Calculated properties

Calculations on cubic Al2Pt (Fm-3m, No. 225) (fluorite structure, [111] tension superimposed on a constant hydrostatic tension of 2 GPa, other stress components relaxed, stress and strain relative to the hydrostatic state) with DFT (r2SCAN) yield a volume change (at 15% tensile strain) of 3.7 %.
With DFT (r2SCAN), we obtain for a zirconium dopant on a molybdenum site (Zr_Mo) in tetragonal MoSi2 (I4/mmm, No. 139) (rich limits from the elemental reference phases or the onset of spontaneous vacancy formation, neglecting secondary compound phases) (remark: not checked against measurements; may not be converged with the cell's size) a solution energy (Mo-rich, Zr from bulk Zr) of 1.33 eV and a solution energy (Si-rich, Zr from bulk Zr) of -0.08 eV.